We ran RPBE on diffusion of the pair of substitutional Sb and a vacancy on Si sites along the (101) twin boundary in MnP-type NiSi (remark: not checked against measurements) and found that its segregation energy relative to the same defect in bulk NiSi (negative = favourable) is -0.35 eV.